Simulation summary

[PBEsol] ordered Mg₀.₂₅Zn₀.₇₅S₀.₂₅Se₀.₇₅ in Cm, #8: volume = 22.4 A^3/atom
[MACE-MPA-0 (machine-learned potential)] intermetallic VCr₂Pt₈ in Immm, #71: volume = 15.7 A^3/atom
[PBEsol] BaPb₃S₄ (barium lead sulfide) in P4/mmm, #123: volume = 27.3 A^3/atom
[PBEsol] intermetallic Ti₂TaMo₃ in P4mm, #99: volume = 15.8 A^3/atom
[vdW-DF2] ordered GaSb₀.₂₅P₀.₇₅ in P6₃mc, #186: volume = 25.3 A^3/atom
[MACE-MPA-0 (machine-learned potential)] ZnHgBa4Cu2O8 in I4/mmm: volume = 18.5 A^3/atom
[r2SCAN+D3(BJ)] ordered Hg₀.₅Zn₀.₅O in R3̄m, #166: volume = 13.3 A^3/atom
[r²SCAN] intermetallic TaRu₂RhAl₂ in P4mm, #99: volume = 14.3 A^3/atom
[mBEEF] Pt3Te2Se in R32: volume = 20.1 A^3/atom
[r²SCAN] intermetallic MnFe₂Ni₂ in P4/mmm, #123: volume = 11.8 A^3/atom
[PET-MAD-S 1.6 (machine-learned potential)] intermetallic ScRuIn in P6̄2m, #189: volume = 18.8 A^3/atom
[PBEsol] Nb2WMo4 in Fmm2: volume = 15.9 A^3/atom
[PBEsol] Sr2Pd2CuGe3 in Pm: volume = 20.4 A^3/atom
[PET-MAD-S 1.6 (machine-learned potential)] HfTaN₂ (hafnium tantalum nitride) in P3̄m1, #164: volume = 11.3 A^3/atom
[HSE06] ordered Al₂Te₀.₅S₂.₅ in Imm2, #44: volume = 24.9 A^3/atom
[PET-OMat-S (machine-learned potential)] Co₂AlGe₂ (cobalt aluminum germanide) in P3̄m1, #164: volume = 13.7 A^3/atom